Computed values

Co5TiSc2B2 (P4/mbm, no. 127)
functional: r2SCAN+rVV10
elastic shear modulus: 127 GPa
Young modulus: 309 GPa

Ir2Sc3 (I4/mmm, no. 139)
functional: r2SCAN+rVV10
Drude plasma frequency for E ∥ a: 2.61 eV
plasma frequency along the b axis: 2.61 eV
ω_p (E ∥ c): 4.99 eV
max. eigenvalue of the ω_p tensor: 4.99 eV

Ir2Hg2O7 (Fd-3m, no. 227)
functional: DFT (r2SCAN)
elastic shear modulus: 84 GPa
Young modulus: 220 GPa

Pr3As2S (Immm, no. 71)
functional: DFT (r2SCAN)
remark: 4f moments left out
net spin moment: 0.0 μ_B/atom

Hf3C2O (C2/m, no. 12)
functional: r2SCAN+rVV10
bulk modulus B: 239 GPa

Zn4B6O12Se (I-43m, no. 217)
functional: Boltzmann equation in the hybrid HSE06
average phonon broadening relative to mode frequency at 300 K from the BTE with the HSE06 hybrid functional: 0.88 %

Na2InTiP3O12 (Cc, no. 9)
functional: hybrid DFT (HSE06)
calculated bandgap energy: 4.1 eV

Ga3Nb5 (I4/mcm, no. 140)
functional: DFT (r2SCAN)
elastic shear modulus: 84 GPa
Young modulus: 218 GPa

Ga4In2O9(01-11) slab (P-3c1, no. 165)
functional: DFT (r2SCAN)
surface energy γ: 1.4 J/m^2

Au3Rh3Sc2 (P4mm, no. 99)
functional: DFT (r2SCAN)
volumetric mass density: 12.68 g/cc
signed distance to the hull of all other phases (positive above): 7 meV/atom
E_coh: 5.03 eV/atom
density of states at the Fermi level: 0.74 per eV per atom

PbPr2S4 (I-42d)
functional: DFT (r2SCAN)
electron-phonon coupling strength calculated with r2SCAN for 0.1 added electrons per atom: 1.33
α²F-weighted log-average phonon energy from r2SCAN with 0.1 excess electrons per atom: 8.0 meV
anisotropic T_c at a doping of 0.1 electrons per atom (r2SCAN): 10.0 K
T_c at 0.1 e/atom electron doping (r2SCAN): 9.8 K

AlPt2Pa (Fm-3m, no. 225)
functional: r2SCAN, for the best-conducting or the mean polarisation
remark: above a zero of ε1 at 2.89 eV that is too damped to count
lowest plasmon resonance energy (max-conductivity or avg. polarization): 14.32 eV